| Formula | Symmetry | System | Functional | Remark | E_f [eV] |
|---|---|---|---|---|---|
| Zn₃BN₃ | P4/mmm | neutral N vacancy (V_N) (6-fold site), 28-atom simulation cell, with respect to the elemental phases | DFT-PBE | - | 1.2 |
| MgCdZnO3 | Imm2 | neutral Cd vacancy, 30-atom cell, from the pure elements | DFT (LDA) | doubtful: it includes the strain energy of another functional's geometry | 5.5 |
| HfTaTe₄ | P3̄m1 | neutral Hf vacancy (V_Hf), 24-atom simulation cell, with respect to the elemental phases | DFT-PBE | doubtful: it includes the strain energy of another functional's geometry | 3.9 |
| PtNiS₂ | R3m | neutral Ni-on-S antisite (Ni_S) (next to 3 Ni), 28-atom simulation cell, with respect to the elemental phases | DFT (LDA) | doubtful: it includes the strain energy of another functional's geometry | 3.0 |
| phi-AgIn₂ | - | neutral In vacancy (V_In), Ag-rich limit, 24-atom supercell | DFT-PBE | - | 0.6 |
| Ta3TiC4 | P4/mmm | neutral Ta vacancy (site 2 of 2), 32-atom cell, from the pure elements | MACE-MPA-0 (machine-learned potential) | - | 4.7 |
| Ti5SiN8 | I-4 | neutral Ti vacancy (site 1 of 2), 28-atom cell, from the pure elements | DFT-r2SCAN | - | 11.3 |
| HfSiC₂ | R3m | neutral Si-on-Hf antisite (Si_Hf), 28-atom simulation cell, with respect to the elemental phases | DFT (LDA) | doubtful: it includes the strain energy of another functional's geometry | 0.3 |
| WC-type NbN | - | neutral N self-interstitial (Nᵢ), Nb-rich limit, 54-atom supercell | DFT-r2SCAN | - | 6.8 |
| BiSb₃Se₃Te₃ | - | neutral Se vacancy (V_Se) (next to 2 Bi and 4 Sb) in a sheet, 20-atom simulation cell, with respect to the elemental phases | PBEsol+D3(BJ) | - | 2.2 |
| Li₄Ag₂InBi | R3m | neutral Ag vacancy (V_Ag) (next to 1 Bi, 3 In and 10 Li), 32-atom simulation cell, with respect to the elemental phases | DFT-r2SCAN | doubtful: it includes the strain energy of another functional's geometry | 0.9 |
| Sn₂Ge₇Si | Cm | neutral Li interstitial defect (Liᵢ), 30-atom simulation cell, with respect to the elemental phases | PET-OMat-S (machine-learned potential) | - | -0.3 |
| WMo₃S₈ | Imm2 | neutral S self-interstitial (Sᵢ), 24-atom simulation cell, with respect to the elemental phases | PBE+D3(BJ) | - | 2.8 |
| Sn₂GeSi₃N₈ | Pm | neutral Ge-on-Sn antisite (Ge_Sn) (site 1 of 2), 28-atom simulation cell, with respect to the elemental phases | DFT-PBEsol | - | -1.4 |
| galena (PbS) | - | neutral S vacancy (V_S), S-rich limit, 32-atom supercell | MACE-MPA-0 (machine-learned potential) | - | 2.1 |
| Mg₃ICl₅ | P31m | neutral Mg-on-Cl antisite (Mg_Cl) (site 1 of 2), 27-atom simulation cell, with respect to the elemental phases | rev-vdW-DF2 | - | 5.5 |
| Si₃Ge₅ | P4̄3m | neutral Si self-interstitial (Siᵢ), Si-rich limit, 32-atom supercell | DFT-PBEsol | doubtful: it includes the strain energy of another functional's geometry | 3.5 |
| Ge₄Si | P1̄ | neutral Ge vacancy (V_Ge) (site 4 of 4), Ge-rich limit, 30-atom supercell | DFT-PBE | doubtful | 2.4 |
| In₄GaP₅ | Cm | neutral In-on-P antisite (In_P) (site 1 of 5), 30-atom simulation cell, with respect to the elemental phases | DFT-PBEsol | - | 2.7 |
| LiNbO₂ | P6₃/mmc | neutral O vacancy (V_O), 32-atom simulation cell, with respect to the elemental phases | DFT-PBEsol | - | 5.9 |
| MgZn₃O₄ | Pmm2 | neutral Zn vacancy (V_Zn) (site 2 of 2), 32-atom simulation cell, with respect to the elemental phases | DFT-r2SCAN | - | 6.3 |
| PbB2SnO6 | R-3 | neutral B vacancy, 40-atom cell, from the pure elements | DFT-PBEsol | - | 9.9 |
| Zr₃GeO₈ | I4̄2m | neutral O vacancy (V_O) (3-fold site), 24-atom simulation cell, with respect to the elemental phases | DFT-PBEsol | doubtful: it includes the strain energy of another functional's geometry | 6.2 |
| MoVS2Te2 | P3m1 | neutral Mo-on-V antisite, 24-atom cell, from the pure elements | PBE+D3(BJ) | - | 0.4 |